{"formula": "hafnium titanium nitride HfTi2N4", "sg": "Cmcm, #63", "case": "temperature: 1600", "xc": "PET-MAD", "difference between the largest and the smallest expansion along the cell's axes, from 300 K to 1600 K, in dynamics under a universal potential [10⁻⁶/K]": 5.4}
{"formula": "HfZr5N5", "sg": "C2/m", "case": "temperature: 1600", "xc": "PET-MAD", "difference between the largest and the smallest expansion along the cell's axes, from 300 K to 1600 K, in dynamics under a universal potential [10⁻⁶/K]": 0.3}
{"formula": "CHf5N4", "sg": "R-3m, #166", "case": "temperature: 1600", "xc": "PET-MAD", "difference between the largest and the smallest expansion along the cell's axes, from 300 K to 1600 K, in dynamics under a universal potential [10⁻⁶/K]": 0.4}
{"formula": "scandium zirconium nitride Sc2ZrN3", "sg": "Immm, #71", "case": "temperature: 1600", "xc": "PET-MAD", "difference between the largest and the smallest expansion along the cell's axes, from 300 K to 1600 K, in dynamics under a universal potential [10⁻⁶/K]": 0.6}
{"formula": "C3Ca4N2Ni3", "sg": "C2/m, #12", "case": "temperature: 1600", "xc": "PET-MAD", "difference between the largest and the smallest expansion along the cell's axes, from 300 K to 1600 K, in dynamics under a universal potential [10⁻⁶/K]": 31.9}